Calculated properties

We ran r2SCAN+rVV10 on the CuNiSi2Y(100) surface (space group I-4m2) (d_slab = 5.9 Å) and found that its work function is 4.35 eV. When the SbTaTi2(110) surface (space group P4/mmm) (d_slab = 4.9 Å) is calculated with SOGGA, the work function is 4.33 eV. When the Mg2Pd4Sn3(110) surface (space group C2/m) (d_slab = 7.8 Å) is calculated with PBEsol, the work function is 3.90 eV. We ran LDA on the CoCu2Ni(11-20) surface (space group R3m) (d_slab = 6.2 Å) and found that its work function is 4.46 eV. We ran r2SCAN+D3(BJ)-ATM on the AgPd2W(110) surface (space group P4/mmm) (d_slab = 7.9 Å) and found that its work function is 4.48 eV. When a two-dimensional structure of In2S5Zn2 (space group R3m) (1 monolayer) is calculated with PBEsol+D3 (remark: doubtful), the work function is 7.10 eV. We ran LDA on the AlAu2(001) surface (space group Pnma) (d_slab = 4.4 Å) and found that its work function is 4.82 eV. When the Co2SiZn(110) surface (space group Fm-3m) (d_slab = 7.9 Å) is calculated with LDA, the work function is 5.27 eV.